{"compound": "the aqueous oxidation of the Ge-Si bond of Ge(OH)F2-SiH3 (a cluster model of SiGe) by peracetic acid", "system": "3 further explicit waters, etchant at 1 mol/L, multistep oxidation", "method": "LC-ωPBE-D3(BJ)/SMD//B3LYP-D4", "remark": "this method missed its lab check; no saddle was found, so a constrained structure stands in for it", "Gibbs energy of the first transition state relative to the separated reactants (Si-O forms, Ge-Si breaks and 2 H transfers, 25 °C) [kJ/mol]": 32.0}
{"compound": "the aqueous oxidation of the Si-H bond of Si(OSiH3)3-H (a cluster model of silicon's native oxide) by H2SO5", "system": "3 further explicit waters, etchant at 1 mol/L, its parts already together, multistep oxidation", "method": "ωB97M-V/SMD//B3LYP-D4", "remark": "this method missed its lab check; a structure keeps a stray imaginary mode", "ΔG(separated reactants → TS1) for Si-O formation with 2 H transfers at 25 °C [kJ mol⁻¹]": 89.7}